Simulation summary

| compound | symmetry | system | method | remark | result |
|---|---|---|---|---|---|
| CH3OH adsorbed on the Rh(211) surface with 1.7 preadsorbed EtCp ligands per nm² | - | in-plane cell area 1.78 nm² | RPBE//rev-vdW-DF2 | the same calculation in rev-vdW-DF2 missed its lab check on clean surfaces | adsorption energy (negative if bound) -0.03 eV |
| In2O3 with an amorphous structure | - | O atom (neighbours In at 2.20 Å (which has 6 O), In at 2.21 Å (6 O), In at 2.23 Å (6 O), In at 2.31 Å (6 O)), defect-free, melt-quenched sample 6, broadened by 1 eV, energy scale aligned to the experimental peak of ZnO | LAK with a full core hole on r²SCAN geometries | not checked against measurements; a learned potential made the glass | peak cross-section of the O K-edge absorption (1st of 3 peaks) 1.10 Mb; peak cross-section of the O K-edge absorption (2nd of 3 peaks) 0.81 Mb; peak cross-section of the O K-edge absorption (3rd of 3 peaks) 0.35 Mb |
| Ta | P4_2/mnm | H_i defect, another low-energy configuration, H with 4 neighboring Ta, 1.87 Å from the closest Ta site of the perfect crystal | PBEsol on rescaled r²SCAN geometries | not checked against measurements | relative energy (above r2SCAN's most stable site, which has H next to 4 Ta; without zero-point energy) 0.14 eV |
| As replacing Si at the coincidence interface between tetragonal MoSi2 (110) and body-centred cubic Ta (110) | - | one solute per 1.06 nm² of interface, lattice-matched at 3:7 surface cells with a 24.7° twist, mismatch strain of 1.4% and -3.1% taken up by Ta | DFT (r2SCAN) | not checked against measurements; an idealized interface, with no sites tried inside the Ta; the conductor would break within itself first | free-surface segregation energy from a substitutional site in bulk MoSi2 (negative if bound) (solute on the MoSi2 fracture surface) -0.87 eV |
| W(NtBu)2(NMe2)2 adsorbed on bare AlN(10-10) | - | coverage 0.59 per nm², reacted: split into WC10H24N3 (on Al and N) and C2H6N (on Al), 1 W-N bond opened | HSE06-D3//r²SCAN+rVV10 | not checked against measurements; other products may be lower | reactive adsorption energy from the gas (negative if exothermic) -5.63 eV |
| amorphous Al2O3 surface with OH at an areal density of 7.2 nm⁻² | - | C atom (in C2H5Zn; bonded to 2 H, C and Zn) of the adsorbed product of the step O-H* + ZnEt2 → O-ZnEt* + C2H6, adsorption density 0.90 nm⁻² | HSE06 ΔSCF on r²SCAN+rVV10 geometries | not checked against measurements; one small patch, and a learned potential made the glass; the surface is metastable, as it has a lower form; the product may have lower forms | core-level C 1s binding-energy shift (relative to C bonded to 2 H, C and Zn in gaseous ZnEt2) -0.06 eV |
| α-quartz SiO2 | - | H_i–P_Si center, net magnetization 1 μB (q = -1), 0 μB (q = -2), metastable geometry for q = -2 | DFT (r2SCAN) | one charge is never the lowest (negative U); the pair isn't bound at some charges; this method missed its lab check | transition level above valence band (-1/-2) 6.55 eV; transition level below conduction band (-1/-2) 0.06 eV |
| amorphous In-Ga mixed oxide with a molar In-to-Ga ratio of 1:5 | - | O atom (bonded to 1 In and 2 Ga at 1.82 to 2.15 Å), pristine, quenched model 4 | LAK on r²SCAN geometries | such values missed their lab check; a learned potential made the glass | quadrupole coupling C_Q of ¹⁷O 5.62 MHz |
| fluorinated m-HfO2(-111), F areal density 18.3 × 10¹⁴ cm⁻² | - | ligand transfer F* + PCl3 → Cl* + PFCl2, which hands Cl to a top Hf atom (originally bonded to 5 F and 3 O), surface area of 1.31 nm² per cell | HSE06-D3(BJ)//r²SCAN+rVV10 | r2SCAN+rVV10 missed its lab check on barriers; a lower path may exist; the starting site has a lower form; the surface is metastable, as it has a lower form | activation barrier (from the adsorbed state) 1.68 eV; transition-state energy (relative to the separated reactants) 1.02 eV; reverse barrier (from the adsorbed products) 0.95 eV |
| the aqueous cleavage of the Ga-N bond of Ga(OH)F(H2O)-NHGa(OH)2(H2O) (a cluster model of GaN) by HCl | - | 3 further explicit waters, etchant at 1 mol/L, its parts already together, a path on which the metal first binds the new group | LC-ωPBE-D3(BJ)/SMD//B3LYP-D4 | this method missed its lab check; the metal has fewer neighbors than in many solids, so may react far more easily than its film; the metal may hold too few waters; ωB97M-V's barriers on metals are below measured ones; forms with a further bridge, which can be much lower, were left out | Gibbs energy barrier at 25 °C (largest rise from the reactants or any minimum reached first) 62.0 kJ/mol; log10 of the Eyring rate per bond in s⁻¹ (25 °C, 1 mol/L of preassociated etchant) 1.9 |
| Ga2O3 with an amorphous structure | - | Ga atom (bonded to 4 O at 1.81 to 1.86 Å), pristine, quenched model 8 | r²SCAN with semicore states | such values missed their lab check; a learned potential made the glass | quadrupole coupling C_Q of ⁷¹Ga -15.6 MHz |
| bare (10-10) surface of GaN | - | ordered monolayer of the carboxylic acid C7H5F9O2 (R-COOH → RCOO* + H*, R = 1H,1H,2H,2H-perfluorohexyl, H* on a surface anion), molecular coverage 3.04 nm⁻², 1 per periodic cell | BEEF-vdW on rev-vdW-DF2 geometries | this kind of calculation missed its lab check; such changes were mostly too negative | change in work function on coating (the step in the vacuum level, with no band bending) 0.15 eV |